Computed values

formula & symmetry & functional & result \\
\hline
Ga8RhSc2 & P4/mmm & r2SCAN meta-GGA & ε″ (interband, 0.5 eV) 47; ε″ (interband, 0.75 eV) 36; ε″ (interband, 1 eV) 35; ε″ (interband, 1.25 eV) 38; ε″ (interband, 1.5 eV) 32; ε″ (interband, 2 eV) 32 \\
Ag2TaF8 & C2/m & HSE06 hybrid DFT & calculated band gap in one spin channel 5.23 eV \\